DFT results

intermetallic Co₂AlFe (No. 123) / PW91 (remark: doubtful: it includes the strain energy of another functional's geometry) / energy relative to the composition-weighted average of CoFe and CoAl in their Pm3̄m forms: 3.560 meV per atom